DFT results

DD-PBE0 on HSE06 geometries gives an Os_Ga center in wurtzite GaN (charge 0, spin 1/2, about Cs symmetry, nucleus: Os with 4 N at 1.98 to 2.07 Å, part of the defect and with the most spin) (remark: transition-metal guests' couplings missed their lab check; much of the isotropic part may be the PAW potential's error; the PAW potential made test molecules' isotropic parts too large; the orbital term is left out, and may be large; the isotropic part lacks core polarization) an isotropic ¹⁸⁹Os hyperfine coupling a of 13.2 MHz. HSE06 predicts that an Os_Al center in α-Al2O3 (charge 0, spin 1/2, about C3 symmetry, nucleus: Os with 6 O at 2.02 to 2.04 Å, part of the defect and with the most spin) (remark: transition-metal guests' couplings missed their lab check; much of the isotropic part may be the PAW potential's error; the PAW potential made test molecules' isotropic parts too large; the orbital term is left out, and may be large; the isotropic part lacks core polarization; in a test radical the isotropic part was over 25% off the all-electron value) has an isotropic ¹⁸⁹Os hyperfine coupling a of -306 MHz. DD-PBE0 on HSE06 geometries gives an Os_Ti center in tetragonal SrTiO3 (I4/mcm, tetragonal) (charge +2, spin 1, about C1 symmetry, nucleus: Os with 6 O at 1.87 to 1.96 Å, part of the defect and with the most spin) (remark: transition-metal guests' couplings missed their lab check; much of the isotropic part may be the PAW potential's error; the PAW potential made test molecules' isotropic parts too large; some of the distortion may be the host's own; the orbital term is left out, and may be large; the isotropic part lacks core polarization) an isotropic ¹⁸⁹Os hyperfine coupling a of -312 MHz. DD-PBE0 on HSE06 geometries gives Os on Ga's site in zinc-blende GaAs (F-43m) (charge 0, spin 1/2, about C3v symmetry, nucleus: Os with 4 As at 2.38 to 2.40 Å, part of the defect and with the most spin) (remark: transition-metal guests' couplings missed their lab check; sensitive to the k-mesh; much of the isotropic part may be the PAW potential's error; the PAW potential made test molecules' isotropic parts too large; the orbital term is left out, and may be large; the isotropic part lacks core polarization) an isotropic ¹⁸⁹Os hyperfine coupling a of -66.4 MHz.